Relaxed structures from a DFT study of the reaction N-SiH2(SiH3)* + NH3 → N-SiH2(NH2)* + SiH4 (co-reactant's ligand exchange; following N-H* + Si3H8 → N-SiH2(SiH3)* + SiH4; the grafted Si is bonded to one NH of the surface) on β-Si3N4(0001) with 6.0 NH2 and 6.0 NH per nm²

They can include metastable forms, forms that only their symmetry keeps from distorting, and reference structures, such as a clean host or a free molecule. Many lattices were held, and may come from another functional. Learned potentials proposed many of the starting structures, and made any amorphous part.

A slab (49 H, 69 N and 47 Si atoms), relaxed in r2SCAN+rVV10 with the first 60 atoms held:
165
Lattice="13.1581 0 0 -6.5791 11.3953 0 0 0 25" pbc="T T F"
H 10.907 0.976 6
H 6.859 1.361 6
H 1.971 1.461 6
H 4.328 4.775 6
H 0.28 5.159 6
H 8.55 5.26 6
H -2.251 8.573 6
H 6.859 8.958 6
H 1.971 9.058 6
H 4.546 1.866 6.36
H -0.657 2.727 6.36
H 9.269 3.005 6.359
H -2.033 5.664 6.36
H 5.922 6.525 6.36
H 2.689 6.803 6.359
H 4.546 9.463 6.36
H -0.657 10.323 6.36
H -3.89 10.602 6.359
N 8.772 0 7.197
Si 10.487 0.212 7.197
Si 7.731 1.379 7.197
Si 1.52 2.207 7.197
N -0.203 2.392 7.197
N 4.609 2.426 7.197
N 8.752 2.779 7.197
N 2.193 3.798 7.197
Si 3.908 4.011 7.197
Si 1.152 5.177 7.197
Si 8.099 6.006 7.197
N -1.97 6.225 7.197
N 6.376 6.191 7.197
N 2.173 6.577 7.197
N -4.386 7.597 7.197
Si -2.672 7.809 7.197
Si 7.731 8.975 7.197
Si 1.52 9.804 7.197
N -0.203 9.989 7.197
N 4.609 10.023 7.197
N -4.406 10.375 7.197
N 4.386 0 8.649
N 10.985 1.02 8.649
N 1.97 1.372 8.649
N 6.783 1.406 8.649
Si 5.059 1.591 8.649
Si -1.152 2.42 8.649
Si 9.251 3.586 8.649
N -2.193 3.799 8.649
N 4.406 4.818 8.649
N 0.203 5.205 8.649
N 8.549 5.171 8.649
Si -1.52 5.389 8.649
Si 5.427 6.218 8.649
Si 2.672 7.384 8.649
N 4.386 7.597 8.649
N -2.173 8.617 8.649
N 1.97 8.969 8.649
N 6.782 9.003 8.649
Si 5.059 9.188 8.649
Si -1.152 10.017 8.649
Si -3.908 11.183 8.649
Si 10.493 0.2 10.102
Si 7.738 1.39 10.103
Si 1.505 2.208 10.102
N -0.219 2.392 10.094
N 4.618 2.414 10.094
N 8.76 2.792 10.094
N 2.193 3.799 10.131
Si 3.914 3.999 10.101
Si 1.158 5.188 10.101
Si 8.087 6.007 10.102
N -1.962 6.212 10.094
N 6.362 6.19 10.093
N 2.183 6.589 10.093
N -4.385 7.598 10.131
Si -2.664 7.798 10.102
Si 7.739 8.988 10.101
Si 1.504 9.803 10.101
N -0.22 9.989 10.093
N 4.617 10.01 10.095
N -4.4 10.39 10.094
N 2.193 11.393 10.133
Si 2.673 7.399 11.549
N 4.383 0.003 11.642
N 10.992 1 11.557
N 1.949 1.377 11.556
N 6.795 1.422 11.556
Si 5.076 1.588 11.555
Si -1.163 2.408 11.557
Si 9.246 3.602 11.556
N -2.193 3.798 11.646
N 4.413 4.8 11.555
N 0.216 5.223 11.557
N 8.533 5.175 11.555
Si -1.505 5.386 11.556
Si 5.42 6.205 11.555
N 4.39 7.596 11.645
N -2.168 8.601 11.555
N 1.946 8.967 11.557
N 6.796 9.019 11.556
Si 5.078 9.184 11.554
Si -1.168 10.009 11.553
Si -3.915 11.2 11.556
N -0.156 2.425 12.937
N 4.568 2.451 12.94
N 8.754 2.725 12.937
N 6.425 6.22 12.936
N -2.018 6.251 12.936
N 2.201 6.51 12.938
N -0.163 10.033 12.931
N 4.557 10.048 12.935
N -4.404 10.323 12.938
Si 10.476 0.229 13.022
Si 7.721 1.367 13.022
Si 1.537 2.209 13.02
Si 3.902 4.02 13.017
Si 1.146 5.157 13.017
Si 8.12 6.008 13.019
Si -2.679 7.825 13.02
Si 7.725 8.961 13.02
Si 1.527 9.819 13.01
N 8.771 0.001 13.18
N 2.197 3.798 13.18
N -4.385 7.598 13.182
H 4.147 1.817 13.622
H 9.51 2.679 13.622
H -0.497 3.101 13.623
H -2.438 5.618 13.619
H 3.001 6.383 13.565
H 6.087 6.904 13.616
H 4.172 9.41 13.629
H -3.644 10.276 13.618
H -0.504 10.711 13.615
H 1.883 7.912 14.206
N 10.917 1.129 14.426
N 6.728 1.288 14.431
N 2.103 1.377 14.424
N 4.333 4.943 14.413
N 0.147 5.105 14.424
N 8.681 5.175 14.424
N -2.237 8.728 14.424
N 2.002 8.913 14.401
N 6.719 8.889 14.423
H -0.527 5.851 14.539
H 1.796 0.424 14.559
H 11.897 1.342 14.555
H 6.06 2.03 14.585
H 8.37 4.223 14.56
H 5.311 5.159 14.553
H -1.257 8.938 14.563
H 6.068 9.647 14.573
H 10.49 0.798 15.282
H 7.219 1.04 15.281
H 2.047 1.911 15.281
H 3.887 4.655 15.274
H 0.648 4.925 15.285
H 8.631 5.709 15.281
H -2.673 8.418 15.282
H 7.203 8.646 15.278
Si 2.02 9.339 16.056
H 2.634 10.684 16.243
H 4.695 7.745 16.705
H 0.669 9.431 16.696
H 2.732 6.391 17.019
Si 3.297 7.756 17.211
H 3.328 8.026 18.673

A slab (49 H, 69 N and 47 Si atoms), relaxed in r2SCAN+rVV10 with the first 60 atoms held:
165
Lattice="13.1581 0 0 -6.5791 11.3953 0 0 0 25" pbc="T T F"
H 10.907 0.976 6
H 6.859 1.361 6
H 1.971 1.461 6
H 4.328 4.775 6
H 0.28 5.159 6
H 8.55 5.26 6
H -2.251 8.573 6
H 6.859 8.958 6
H 1.971 9.058 6
H 4.546 1.866 6.36
H -0.657 2.727 6.36
H 9.269 3.005 6.359
H -2.033 5.664 6.36
H 5.922 6.525 6.36
H 2.689 6.803 6.359
H 4.546 9.463 6.36
H -0.657 10.323 6.36
H -3.89 10.602 6.359
N 8.772 0 7.197
Si 10.487 0.212 7.197
Si 7.731 1.379 7.197
Si 1.52 2.207 7.197
N -0.203 2.392 7.197
N 4.609 2.426 7.197
N 8.752 2.779 7.197
N 2.193 3.798 7.197
Si 3.908 4.011 7.197
Si 1.152 5.177 7.197
Si 8.099 6.006 7.197
N -1.97 6.225 7.197
N 6.376 6.191 7.197
N 2.173 6.577 7.197
N -4.386 7.597 7.197
Si -2.672 7.809 7.197
Si 7.731 8.975 7.197
Si 1.52 9.804 7.197
N -0.203 9.989 7.197
N 4.609 10.023 7.197
N -4.406 10.375 7.197
N 4.386 0 8.649
N 10.985 1.02 8.649
N 1.97 1.372 8.649
N 6.783 1.406 8.649
Si 5.059 1.591 8.649
Si -1.152 2.42 8.649
Si 9.251 3.586 8.649
N -2.193 3.799 8.649
N 4.406 4.818 8.649
N 0.203 5.205 8.649
N 8.549 5.171 8.649
Si -1.52 5.389 8.649
Si 5.427 6.218 8.649
Si 2.672 7.384 8.649
N 4.386 7.597 8.649
N -2.173 8.617 8.649
N 1.97 8.969 8.649
N 6.782 9.003 8.649
Si 5.059 9.188 8.649
Si -1.152 10.017 8.649
Si -3.908 11.183 8.649
Si 10.493 0.2 10.102
Si 7.738 1.39 10.102
Si 1.505 2.208 10.102
N -0.219 2.392 10.094
N 4.618 2.414 10.094
N 8.76 2.792 10.094
N 2.193 3.799 10.132
Si 3.914 3.999 10.101
Si 1.158 5.189 10.102
Si 8.087 6.007 10.101
N -1.961 6.212 10.094
N 6.362 6.19 10.093
N 2.183 6.589 10.093
N -4.386 7.598 10.132
Si -2.664 7.797 10.102
Si 7.739 8.988 10.102
Si 1.504 9.803 10.101
N -0.22 9.989 10.094
N 4.617 10.009 10.095
N -4.4 10.39 10.094
N 2.193 11.393 10.133
N 4.383 0.002 11.642
N 10.992 1 11.557
N 1.95 1.377 11.556
N 6.795 1.421 11.556
Si 5.076 1.587 11.555
Si -1.163 2.408 11.557
Si 9.246 3.602 11.555
N -2.193 3.798 11.646
N 4.414 4.8 11.555
N 0.217 5.224 11.557
N 8.532 5.175 11.555
Si -1.505 5.386 11.556
Si 5.421 6.205 11.555
Si 2.674 7.398 11.55
N 4.39 7.597 11.646
N -2.168 8.6 11.556
N 1.947 8.967 11.557
N 6.796 9.019 11.556
Si 5.078 9.185 11.556
Si -1.168 10.008 11.553
Si -3.915 11.2 11.556
N -0.156 2.425 12.937
N 4.566 2.449 12.939
N 8.753 2.726 12.936
N 6.425 6.22 12.937
N -2.019 6.251 12.936
N 2.201 6.511 12.939
N -0.163 10.032 12.932
N 4.556 10.048 12.937
N -4.405 10.323 12.938
Si 10.475 0.23 13.022
Si 7.721 1.367 13.022
Si 1.537 2.209 13.02
Si 3.902 4.019 13.016
Si 1.147 5.157 13.018
Si 8.12 6.007 13.019
Si -2.68 7.825 13.02
Si 7.725 8.96 13.02
Si 1.528 9.819 13.01
N 8.77 0.002 13.179
N 2.197 3.798 13.18
N -4.385 7.598 13.182
H 4.144 1.816 13.62
H 9.511 2.679 13.62
H -0.497 3.1 13.623
H -2.439 5.618 13.618
H 3.001 6.385 13.567
H 6.089 6.905 13.615
H 4.167 9.411 13.629
H -3.645 10.276 13.619
H -0.503 10.709 13.615
H 1.888 7.918 14.221
N 10.914 1.137 14.421
N 6.728 1.29 14.43
N 2.104 1.378 14.424
N 4.336 4.938 14.414
N 0.147 5.107 14.424
N 8.682 5.174 14.422
N -2.237 8.727 14.424
N 2.005 8.921 14.406
N 6.72 8.884 14.423
H 5.314 5.155 14.55
H -0.527 5.853 14.534
H 1.796 0.425 14.561
H 11.894 1.348 14.556
H 6.056 2.029 14.581
H 8.372 4.222 14.56
H -1.258 8.936 14.564
H 6.06 9.634 14.577
H 10.475 0.829 15.278
H 7.215 1.043 15.282
H 2.051 1.913 15.281
H 3.897 4.637 15.275
H 0.651 4.941 15.286
H 8.638 5.709 15.28
H -2.673 8.416 15.283
H 7.204 8.638 15.277
Si 1.98 9.379 16.054
H 2.594 10.725 16.228
H 0.613 9.493 16.653
H 4.643 7.836 16.901
H 2.688 6.453 17.099
Si 3.211 7.832 17.305
H 3.131 8.13 18.759

A slab (49 H, 69 N and 47 Si atoms), relaxed in r2SCAN+rVV10 with the first 60 atoms held:
165
Lattice="13.1581 0 0 -6.5791 11.3953 0 0 0 25" pbc="T T F"
H 10.907 0.976 6
H 6.859 1.361 6
H 1.971 1.461 6
H 4.328 4.775 6
H 0.28 5.159 6
H 8.55 5.26 6
H -2.251 8.573 6
H 6.859 8.958 6
H 1.971 9.058 6
H 4.546 1.866 6.36
H -0.657 2.727 6.36
H 9.269 3.005 6.359
H -2.033 5.664 6.36
H 5.922 6.525 6.36
H 2.689 6.803 6.359
H 4.546 9.463 6.36
H -0.657 10.323 6.36
H -3.89 10.602 6.359
N 8.772 0 7.197
Si 10.487 0.212 7.197
Si 7.731 1.379 7.197
Si 1.52 2.207 7.197
N -0.203 2.392 7.197
N 4.609 2.426 7.197
N 8.752 2.779 7.197
N 2.193 3.798 7.197
Si 3.908 4.011 7.197
Si 1.152 5.177 7.197
Si 8.099 6.006 7.197
N -1.97 6.225 7.197
N 6.376 6.191 7.197
N 2.173 6.577 7.197
N -4.386 7.597 7.197
Si -2.672 7.809 7.197
Si 7.731 8.975 7.197
Si 1.52 9.804 7.197
N -0.203 9.989 7.197
N 4.609 10.023 7.197
N -4.406 10.375 7.197
N 4.386 0 8.649
N 10.985 1.02 8.649
N 1.97 1.372 8.649
N 6.783 1.406 8.649
Si 5.059 1.591 8.649
Si -1.152 2.42 8.649
Si 9.251 3.586 8.649
N -2.193 3.799 8.649
N 4.406 4.818 8.649
N 0.203 5.205 8.649
N 8.549 5.171 8.649
Si -1.52 5.389 8.649
Si 5.427 6.218 8.649
Si 2.672 7.384 8.649
N 4.386 7.597 8.649
N -2.173 8.617 8.649
N 1.97 8.969 8.649
N 6.782 9.003 8.649
Si 5.059 9.188 8.649
Si -1.152 10.017 8.649
Si -3.908 11.183 8.649
Si 10.492 0.2 10.102
Si 7.738 1.39 10.102
Si 1.505 2.208 10.102
N -0.22 2.392 10.095
N 4.616 2.414 10.093
N 8.761 2.791 10.094
N 2.192 3.799 10.132
Si 3.913 3.999 10.101
Si 1.158 5.189 10.102
Si 8.086 6.007 10.101
N -1.961 6.211 10.094
N 6.361 6.19 10.093
N 2.182 6.59 10.094
N -4.385 7.597 10.131
Si -2.664 7.797 10.102
Si 7.739 8.987 10.1
Si 1.505 9.803 10.103
N -0.219 9.988 10.094
N 4.617 10.01 10.094
N -4.4 10.39 10.094
N 2.192 11.393 10.133
N 4.383 0.002 11.641
N 10.99 1.001 11.556
N 1.949 1.376 11.556
N 6.794 1.423 11.554
Si 5.075 1.587 11.554
Si -1.163 2.407 11.557
Si 9.247 3.602 11.555
N -2.192 3.798 11.646
N 4.412 4.801 11.555
N 0.217 5.224 11.558
N 8.532 5.175 11.554
Si -1.505 5.385 11.556
Si 5.42 6.205 11.555
Si 2.672 7.399 11.552
N 4.39 7.597 11.647
N -2.167 8.6 11.556
N 1.946 8.968 11.561
N 6.797 9.017 11.554
Si 5.079 9.184 11.553
Si -1.167 10.008 11.553
Si -3.914 11.2 11.555
N -0.159 2.42 12.939
N 4.562 2.449 12.937
N 8.752 2.727 12.936
N 6.424 6.22 12.936
N -2.017 6.251 12.937
N 2.199 6.513 12.942
N -0.164 10.032 12.933
N 4.559 10.052 12.932
N -4.403 10.321 12.937
Si 10.473 0.23 13.02
Si 7.719 1.369 13.02
Si 1.535 2.208 13.02
Si 3.899 4.019 13.016
Si 1.145 5.159 13.019
Si 8.119 6.006 13.019
Si -2.68 7.824 13.02
Si 7.727 8.959 13.017
Si 1.528 9.82 13.015
N 8.768 0.004 13.174
N 2.194 3.798 13.181
N -4.385 7.596 13.181
H 4.143 1.816 13.619
H 9.508 2.683 13.622
H -0.502 3.094 13.625
H -2.435 5.618 13.621
H 2.998 6.386 13.571
H 6.088 6.905 13.615
H 4.18 9.414 13.63
H -3.643 10.272 13.617
H -0.504 10.714 13.612
H 1.909 7.928 14.246
N 10.907 1.124 14.43
N 6.72 1.292 14.423
N 2.102 1.376 14.423
N 4.334 4.937 14.414
N 0.146 5.103 14.425
N 8.679 5.174 14.424
N -2.237 8.727 14.423
N 2.008 8.934 14.419
N 6.717 8.888 14.417
H 5.313 5.155 14.546
H 1.797 0.42 14.553
H 11.886 1.324 14.582
H 6.052 2.035 14.573
H 8.367 4.222 14.56
H -0.522 5.852 14.552
H -1.256 8.934 14.556
H 6.077 9.657 14.566
H 10.449 0.82 15.28
H 7.198 1.03 15.275
H 2.04 1.905 15.283
H 3.901 4.632 15.276
H 0.641 4.901 15.284
H 8.623 5.709 15.281
H -2.666 8.41 15.283
H 7.2 8.65 15.274
Si 2.027 9.405 16.065
H 1.958 10.888 16.172
H 4.348 7.323 16.821
H 0.859 8.873 16.832
H 5.123 9.601 16.828
Si 3.976 8.72 17.176
H 3.795 8.791 18.652

A slab (49 H, 69 N and 47 Si atoms), relaxed in r2SCAN+rVV10 with the first 60 atoms held:
165
Lattice="13.1581 0 0 -6.5791 11.3953 0 0 0 25" pbc="T T F"
H 10.907 0.976 6
H 6.859 1.361 6
H 1.971 1.461 6
H 4.328 4.775 6
H 0.28 5.159 6
H 8.55 5.26 6
H -2.251 8.573 6
H 6.859 8.958 6
H 1.971 9.058 6
H 4.546 1.866 6.36
H -0.657 2.727 6.36
H 9.268 3.005 6.359
H -2.033 5.664 6.36
H 5.922 6.525 6.36
H 2.69 6.803 6.359
H 4.546 9.463 6.36
H -0.657 10.323 6.36
H -3.89 10.602 6.359
N 8.772 0 7.197
Si 10.487 0.212 7.197
Si 7.731 1.378 7.197
Si 1.52 2.207 7.197
N -0.203 2.392 7.197
N 4.609 2.426 7.197
N 8.752 2.779 7.197
N 2.193 3.798 7.197
Si 3.908 4.011 7.197
Si 1.152 5.177 7.197
Si 8.099 6.006 7.197
N -1.97 6.225 7.197
N 6.376 6.19 7.197
N 2.173 6.577 7.197
N -4.386 7.597 7.197
Si -2.672 7.809 7.197
Si 7.731 8.975 7.197
Si 1.52 9.804 7.197
N -0.203 9.989 7.197
N 4.609 10.023 7.197
N -4.406 10.375 7.197
N 4.386 0 8.649
N 10.985 1.02 8.649
N 1.97 1.372 8.649
N 6.782 1.406 8.649
Si 5.059 1.591 8.649
Si -1.152 2.42 8.649
Si 9.251 3.586 8.649
N -2.193 3.798 8.649
N 4.406 4.818 8.649
N 0.203 5.205 8.649
N 8.549 5.171 8.649
Si -1.52 5.39 8.649
Si 5.427 6.218 8.649
Si 2.672 7.384 8.649
N 4.386 7.597 8.649
N -2.173 8.617 8.649
N 1.97 8.969 8.649
N 6.782 9.003 8.649
Si 5.059 9.188 8.649
Si -1.152 10.017 8.649
Si -3.908 11.183 8.649
Si 10.493 0.201 10.103
Si 7.738 1.39 10.103
Si 1.505 2.208 10.102
N -0.22 2.391 10.095
N 4.618 2.413 10.095
N 8.76 2.791 10.094
N 2.193 3.798 10.132
Si 3.914 3.998 10.101
Si 1.158 5.189 10.102
Si 8.086 6.006 10.102
N -1.962 6.212 10.094
N 6.361 6.19 10.094
N 2.183 6.589 10.094
N -4.386 7.597 10.132
Si -2.664 7.798 10.102
Si 7.739 8.987 10.102
Si 1.504 9.804 10.101
N -0.22 9.989 10.093
N 4.617 10.01 10.095
N -4.4 10.39 10.094
N 2.193 11.394 10.135
N 4.383 0.003 11.642
N 10.99 1.001 11.557
N 1.95 1.377 11.556
N 6.797 1.42 11.557
Si 5.077 1.587 11.556
Si -1.164 2.408 11.557
Si 9.246 3.601 11.556
N -2.193 3.798 11.646
N 4.412 4.801 11.555
N 0.216 5.223 11.557
N 8.532 5.175 11.556
Si -1.505 5.386 11.556
Si 5.419 6.205 11.555
Si 2.672 7.399 11.552
N 4.389 7.598 11.647
N -2.168 8.6 11.556
N 1.947 8.969 11.556
N 6.797 9.018 11.556
Si 5.078 9.185 11.554
Si -1.167 10.009 11.552
Si -3.914 11.2 11.556
N -0.156 2.426 12.936
N 4.564 2.452 12.937
N 8.755 2.724 12.936
N 6.425 6.221 12.935
N -2.018 6.251 12.936
N 2.196 6.512 12.939
N -0.161 10.032 12.929
N 4.56 10.052 12.933
N -4.403 10.323 12.938
Si 10.477 0.232 13.024
Si 7.721 1.366 13.026
Si 1.537 2.21 13.02
Si 3.9 4.021 13.017
Si 1.145 5.158 13.019
Si 8.119 6.008 13.02
Si -2.679 7.825 13.02
Si 7.725 8.961 13.02
Si 1.528 9.816 13.01
N 8.772 0 13.195
N 2.195 3.799 13.181
N -4.385 7.598 13.184
H 4.149 1.818 13.622
H 9.51 2.68 13.622
H -0.497 3.103 13.621
H -2.435 5.618 13.621
H 2.99 6.397 13.576
H 6.085 6.901 13.617
H 4.199 9.412 13.637
H -3.643 10.275 13.619
H -0.501 10.709 13.614
H 1.856 7.918 14.261
N 10.92 1.137 14.423
N 6.721 1.294 14.427
N 2.1 1.377 14.424
N 4.336 4.938 14.416
N 0.148 5.105 14.427
N 8.679 5.174 14.425
N -2.233 8.727 14.424
N 1.991 8.921 14.409
N 6.72 8.892 14.426
H 11.9 1.348 14.549
H 1.794 0.422 14.554
H 6.057 2.039 14.582
H 8.37 4.221 14.561
H 5.316 5.146 14.554
H -0.522 5.851 14.553
H -1.252 8.933 14.556
H 6.08 9.661 14.582
H 10.497 0.812 15.284
H 7.188 1.012 15.278
H 2.037 1.908 15.282
H 3.891 4.643 15.275
H 0.645 4.907 15.286
H 8.63 5.708 15.283
H -2.661 8.407 15.283
H 7.214 8.655 15.276
Si 2.281 9.443 16.009
H 3.673 9.95 16.217
H 1.395 10.57 16.427
H 2.703 6.447 16.975
H 0.478 7.228 17.412
Si 1.913 7.624 17.431
H 2.294 7.919 18.836

A slab (52 H, 70 N and 47 Si atoms), relaxed in r2SCAN+rVV10 with the first 60 atoms held:
169
Lattice="13.1581 0 0 -6.5791 11.3953 0 0 0 25" pbc="T T F"
H 10.907 0.976 6
H 6.859 1.361 6
H 1.971 1.461 6
H 4.328 4.775 6
H 0.28 5.159 6
H 8.55 5.26 6
H -2.251 8.573 6
H 6.859 8.958 6
H 1.971 9.058 6
H 4.546 1.866 6.36
H -0.657 2.727 6.36
H 9.268 3.005 6.359
H -2.033 5.664 6.36
H 5.922 6.525 6.36
H 2.69 6.803 6.359
H 4.546 9.463 6.36
H -0.657 10.323 6.36
H -3.89 10.602 6.359
N 8.772 0 7.197
Si 10.487 0.212 7.197
Si 7.731 1.378 7.197
Si 1.52 2.207 7.197
N -0.203 2.392 7.197
N 4.609 2.426 7.197
N 8.752 2.779 7.197
N 2.193 3.798 7.197
Si 3.908 4.011 7.197
Si 1.152 5.177 7.197
Si 8.099 6.006 7.197
N -1.97 6.225 7.197
N 6.376 6.19 7.197
N 2.173 6.577 7.197
N -4.386 7.597 7.197
Si -2.672 7.809 7.197
Si 7.731 8.975 7.197
Si 1.52 9.804 7.197
N -0.203 9.989 7.197
N 4.609 10.023 7.197
N -4.406 10.375 7.197
N 4.386 0 8.649
N 10.985 1.02 8.649
N 1.97 1.372 8.649
N 6.782 1.406 8.649
Si 5.059 1.591 8.649
Si -1.152 2.42 8.649
Si 9.251 3.586 8.649
N -2.193 3.798 8.649
N 4.406 4.818 8.649
N 0.203 5.205 8.649
N 8.549 5.171 8.649
Si -1.52 5.39 8.649
Si 5.427 6.218 8.649
Si 2.672 7.384 8.649
N 4.386 7.597 8.649
N -2.173 8.617 8.649
N 1.97 8.969 8.649
N 6.782 9.003 8.649
Si 5.059 9.188 8.649
Si -1.152 10.017 8.649
Si -3.908 11.183 8.649
Si 10.495 0.201 10.107
Si 7.738 1.388 10.102
Si 1.503 2.208 10.103
N -0.222 2.39 10.098
N 4.617 2.414 10.093
N 8.761 2.79 10.094
N 2.192 3.798 10.132
Si 3.913 3.998 10.102
Si 1.159 5.189 10.102
Si 8.087 6.009 10.1
N -1.962 6.211 10.095
N 6.362 6.189 10.093
N 2.182 6.59 10.094
N -4.384 7.599 10.128
Si -2.663 7.798 10.102
Si 7.739 8.988 10.099
Si 1.506 9.803 10.104
N -0.218 9.99 10.093
N 4.619 10.01 10.095
N -4.4 10.391 10.093
N 2.194 11.393 10.132
Si 9.246 3.605 11.549
N 4.384 0.006 11.637
N 10.992 0.995 11.568
N 1.945 1.376 11.558
N 6.797 1.424 11.555
Si 5.078 1.59 11.555
Si -1.165 2.403 11.562
N 4.413 4.799 11.556
N 0.218 5.223 11.558
N 8.536 5.179 11.552
Si -1.503 5.385 11.556
Si 5.419 6.203 11.554
Si 2.672 7.4 11.552
N 4.39 7.594 11.642
N -2.165 8.6 11.554
N 1.947 8.969 11.561
N 6.797 9.015 11.553
Si 5.077 9.181 11.554
Si -1.167 10.011 11.551
Si -3.912 11.203 11.553
N -2.193 3.797 11.651
N -0.16 2.43 12.948
N 4.569 2.452 12.939
N 8.74 2.734 12.93
N 6.425 6.222 12.935
N -2.015 6.251 12.936
N 2.202 6.514 12.941
N -0.164 10.037 12.928
N 4.56 10.041 12.934
N -4.395 10.321 12.932
Si 10.472 0.215 13.038
Si 7.718 1.365 13.024
Si 1.537 2.209 13.023
Si 3.902 4.02 13.02
Si 1.149 5.162 13.019
Si 8.119 6.009 13.015
Si -2.674 7.826 13.02
Si 7.736 8.959 13.007
Si 1.527 9.815 13.02
N 8.767 0.005 13.174
N 2.195 3.799 13.18
N -4.379 7.595 13.177
H 4.158 1.818 13.626
H -0.47 3.154 13.602
H -2.427 5.618 13.624
H 2.997 6.396 13.576
H 6.082 6.893 13.624
H -3.636 10.273 13.613
H -0.516 10.701 13.618
H 9.451 2.79 13.652
H 4.203 9.414 13.654
H 1.908 7.937 14.249
N 6.741 1.3 14.437
N 2.107 1.378 14.424
N 4.33 4.939 14.417
N 0.144 5.101 14.424
N 8.665 5.173 14.431
N -2.241 8.727 14.425
N 1.992 8.941 14.432
N 6.739 8.918 14.424
N 10.973 0.955 14.509
H 11.846 1.464 14.531
H -0.519 5.857 14.543
H 6.131 9.722 14.529
H 1.794 0.426 14.562
H 6.066 2.028 14.619
H 8.267 4.259 14.6
H 5.304 5.16 14.571
H -1.265 8.935 14.585
H 10.281 1.328 15.141
H 7.182 0.952 15.278
H 2.052 1.913 15.28
H 3.863 4.683 15.277
H 0.648 4.926 15.285
H 8.631 5.738 15.27
H -2.685 8.418 15.28
H 7.289 8.78 15.265
Si 1.596 9.38 16.053
H 4.67 10.663 16.103
H 0.111 9.364 16.299
H 1.994 10.787 16.316
H 5.333 9.214 16.496
N 4.682 9.925 16.809
H 3.757 7.177 16.92
Si 2.565 7.838 17.512
H 5.054 10.326 17.663
H 1.585 6.736 17.779
H 2.906 8.416 18.836

A slab (52 H, 70 N and 47 Si atoms), relaxed in r2SCAN+rVV10 with the first 60 atoms held:
169
Lattice="13.1581 0 0 -6.5791 11.3953 0 0 0 25" pbc="T T F"
H 10.907 0.976 6
H 6.859 1.361 6
H 1.971 1.461 6
H 4.328 4.775 6
H 0.28 5.159 6
H 8.55 5.26 6
H -2.251 8.573 6
H 6.859 8.958 6
H 1.971 9.058 6
H 4.546 1.866 6.36
H -0.657 2.727 6.36
H 9.268 3.005 6.359
H -2.033 5.664 6.36
H 5.922 6.525 6.36
H 2.69 6.803 6.359
H 4.546 9.463 6.36
H -0.657 10.323 6.36
H -3.89 10.602 6.359
N 8.772 0 7.197
Si 10.487 0.212 7.197
Si 7.731 1.378 7.197
Si 1.52 2.207 7.197
N -0.203 2.392 7.197
N 4.609 2.426 7.197
N 8.752 2.779 7.197
N 2.193 3.798 7.197
Si 3.908 4.011 7.197
Si 1.152 5.177 7.197
Si 8.099 6.006 7.197
N -1.97 6.225 7.197
N 6.376 6.19 7.197
N 2.173 6.577 7.197
N -4.386 7.597 7.197
Si -2.672 7.809 7.197
Si 7.731 8.975 7.197
Si 1.52 9.804 7.197
N -0.203 9.989 7.197
N 4.609 10.023 7.197
N -4.406 10.375 7.197
N 4.386 0 8.649
N 10.985 1.02 8.649
N 1.97 1.372 8.649
N 6.782 1.406 8.649
Si 5.059 1.591 8.649
Si -1.152 2.42 8.649
Si 9.251 3.586 8.649
N -2.193 3.798 8.649
N 4.406 4.818 8.649
N 0.203 5.205 8.649
N 8.549 5.171 8.649
Si -1.52 5.39 8.649
Si 5.427 6.218 8.649
Si 2.672 7.384 8.649
N 4.386 7.597 8.649
N -2.173 8.617 8.649
N 1.97 8.969 8.649
N 6.782 9.003 8.649
Si 5.059 9.188 8.649
Si -1.152 10.017 8.649
Si -3.908 11.183 8.649
Si 10.493 0.2 10.104
Si 7.738 1.387 10.101
Si 1.503 2.208 10.102
N -0.223 2.391 10.097
N 4.616 2.413 10.092
N 8.761 2.79 10.093
N 2.191 3.799 10.132
Si 3.912 3.997 10.1
Si 1.16 5.191 10.103
Si 8.086 6.011 10.099
N -1.961 6.211 10.095
N 6.361 6.189 10.094
N 2.183 6.593 10.098
N -4.385 7.599 10.128
Si -2.664 7.798 10.102
Si 7.738 8.988 10.101
Si 1.505 9.801 10.107
N -0.219 9.987 10.093
N 4.618 10.01 10.096
N -4.401 10.391 10.093
N 2.194 11.392 10.134
Si 5.077 1.583 11.55
Si 9.246 3.608 11.546
N 4.382 0 11.635
N 10.986 1 11.562
N 1.943 1.375 11.556
N 6.796 1.42 11.552
Si -1.167 2.405 11.559
N 4.411 4.799 11.553
N 0.219 5.225 11.56
N 8.537 5.182 11.551
Si -1.502 5.388 11.556
Si 5.418 6.203 11.555
Si 2.671 7.403 11.561
N 4.39 7.595 11.647
N -2.168 8.598 11.555
N 1.946 8.971 11.569
N 6.798 9.015 11.555
Si 5.079 9.182 11.555
Si -1.167 10.007 11.551
Si -3.915 11.2 11.553
N -2.193 3.8 11.65
N -0.162 2.432 12.944
N 4.556 2.442 12.928
N 8.734 2.736 12.923
N 6.422 6.21 12.937
N -2.016 6.253 12.937
N 2.198 6.517 12.95
N -0.166 10.031 12.93
N 4.564 10.05 12.931
N -4.403 10.322 12.934
Si 10.469 0.219 13.029
Si 7.712 1.368 13.024
Si 1.535 2.207 13.021
Si 3.898 4.012 13.009
Si 1.15 5.163 13.021
Si 8.118 6.01 13.014
Si -2.679 7.827 13.02
Si 7.725 8.962 13.021
Si 1.523 9.813 13.034
N 8.764 0.007 13.188
N 2.193 3.797 13.18
N -4.384 7.597 13.179
H 4.146 1.809 13.616
H -0.472 3.152 13.601
H -2.42 5.618 13.625
H 2.983 6.418 13.599
H 6.084 6.887 13.623
H -3.647 10.283 13.62
H -0.523 10.688 13.624
H 9.41 2.845 13.67
H 4.25 9.422 13.667
N 6.726 1.329 14.425
N 2.097 1.372 14.423
N 4.356 4.897 14.422
N 0.143 5.096 14.425
N 8.665 5.173 14.431
H 1.882 7.965 14.384
N -2.24 8.725 14.427
N 6.735 8.882 14.424
H 1.782 0.419 14.55
N 10.994 0.942 14.507
H 11.898 1.401 14.485
H 5.344 5.089 14.535
H -0.512 5.858 14.547
N 1.975 8.976 14.47
H 6.045 2.053 14.593
H 8.23 4.281 14.631
H -1.26 8.919 14.584
H 6.057 9.599 14.634
H 10.331 1.462 15.063
H 7.124 0.939 15.268
H 2.019 1.9 15.283
H 3.957 4.522 15.274
H 0.654 4.92 15.281
H 8.67 5.754 15.26
H -2.704 8.439 15.278
H 7.184 8.546 15.265
H 4.292 10.678 15.9
Si 2.208 9.613 16.042
H 1.397 10.857 16.173
H 5.725 7.06 16.316
N 3.874 9.889 16.397
H 3.299 6.829 16.453
H 1.709 8.664 17.069
Si 4.577 6.718 17.181
H 4.127 9.931 17.376
H 4.737 5.31 17.636
H 4.564 7.585 18.385
